{"compound": "the Σ59 (553)[1-10] symmetric tilt grain boundary in bcc Mo", "method": "RPBE", "remark": "the same calculation in r2SCAN missed its lab check", "grain boundary energy [J/m²]": 1.915}
{"compound": "Σ85 (760)[001] symmetric tilt grain boundary in fcc Ir", "method": "r2SCAN", "remark": "this method missed its lab check; a lower structure may exist", "grain boundary energy [J/m²]": 1.464, "excess volume per area [Å]": 0.18}
{"compound": "the (32-52) twin boundary in hcp Ru", "method": "r2SCAN", "remark": "this method missed its lab check", "grain boundary energy [J/m²]": 2.035, "excess volume per area [Å]": 0.30}
{"compound": "the asymmetric 40.5° grain boundary (5 -14 3)/(-5 -13 6) (Σ23) in fcc Al", "method": "PBEsol", "remark": "not checked against measurements; sensitive to the k-points", "grain boundary energy [J/m²]": 0.65}